KCuGaF₆ (C2) by DFT (PBEsol) => net magnetic moment μ 0.11 μ_B/atom
K₂LiYb₃S₆ (C2/m) by DFT (r2SCAN) (remark: doubtful) => a 6.891 Å, b 11.93 Å
Cr₂ZrTi₂CP₄ (Imm2) by DFT (PBEsol) => average volume per atom 13.8 Å^3/atom
Sb₃Al₅PAs₇ (R3m) by MACE-MPA-0 (machine-learned potential) => average volume per atom 27.8 Å^3/atom
LaFCl2 (R3m) by HSE06+D3 => reciprocal of the direction-averaged inverse hole effective mass 1.228 m0
In₃Ga₃Sb₂As₄ (P3m1) by PET-MAD-S 1.6 (machine-learned potential) => arithmetic mean of the Voigt and Reuss shear moduli 27.28 GPa, polycrystalline Young's modulus (Hill) 69.74 GPa, C11 87.38 GPa, C12 35.32 GPa, C13 27.88 GPa, C33 117.0 GPa
Pb2ZnSnTe4 (P4/mmm), at 1.5 GPa by hybrid DFT (HSE06) => DOS within ~0.2 eV of E_F 0.090 states/eV per atom
Mn₂FePtPd₂ (P4mm) by mBEEF (remark: not the ground state) => DOS within ~0.2 eV of E_F 0.487 states/eV per atom, DOS spin polarization near E_F -46.61 %, largest atomic spin magnetic moment 4.122 μB